Nb1 O8 P2 Sr1 (C2/m) | r2SCAN | hole mass (along b): 5.9 m_e
Cl6 K2 Np1 Tl1 (P2_1/c) | r2SCAN+rVV10 | hole mass (along a): 14 m_e | hole mass (along b): 22 m_e
Er1 O2 Se1 Y1 (P3m1) | r2SCAN | hole mass (in the ab plane): 0.53 m_e | hole mass (along c): 4.9 m_e
Ba2 F1 O3 Y1 (P4/nmm) | r2SCAN | hole mass (in the ab plane): 1.0 m_e
K2BaZn2O4 (C2/m) | r2SCAN | hole mass (along b): 2.7 m_e | hole mass (at 12° from the normal to the ab plane): 3.2 m_e | hole mass (at 12° from a): 7.2 m_e
NaLiSiF6 (P312) | r2SCAN | hole mass (in the ab plane): 35 m_e | hole mass (along c): 37 m_e
Cl5 S1 Ta1 Tl2 (I4mm) | r2SCAN+rVV10 | hole mass (in the ab plane): 0.86 m_e | hole mass (along c): 2.9 m_e
NaScSiS4 (P21/m) | r2SCAN | hole mass (along b): 0.42 m_e | hole mass (at 10° from the normal to the ab plane): 6.9 m_e | hole mass (at 10° from a): 12 m_e
C12H17BO4S (P-1) | r2SCAN+rVV10 | hole mass (at 18° from [1−1−1]): 14 m_e | hole mass (at 15° from [110]): 21 m_e | hole mass (at 17° from [1−11]): 33 m_e
BaCaAg2P2 (P-3m1) | r2SCAN | hole mass (in the ab plane): 0.14 m_e | hole mass (along c): 0.85 m_e
Cl1 Mn1 S2 Sb1 (Pnma) | r2SCAN+rVV10 | hole mass (along a): 1.8 m_e | hole mass (along b): 2.1 m_e | hole mass (along c): 4.6 m_e
Cu2 Mg1 S4 Ti1 (I-42m) | r2SCAN | hole mass (in the ab plane): 2.1 m_e | hole mass (along c): 1.7 m_e
LaRuH5 (Immm) | r2SCAN | hole mass (along a): 2.7 m_e | hole mass (along c): 3.8 m_e | hole mass (along b): 6.8 m_e
Bi1 Ca1 La1 O6 Sr1 (Pc) | r2SCAN | hole mass (along b): 4.3 m_e | hole mass (at 8° from a): 6.3 m_e | hole mass (at 8° from the normal to the ab plane): 7.2 m_e
SeF (P1) | r2SCAN+rVV10 | hole mass (at 11° from a): 1.1 m_e | hole mass (at 3° from b): 1.9 m_e | hole mass (at 5° from the normal to the ab plane): 6.6 m_e
Na8 P2 S1 (C2/m) | r2SCAN | hole mass (along b): 0.39 m_e | hole mass (along c): 3.8 m_e | hole mass (normal to the bc plane): 9.5 m_e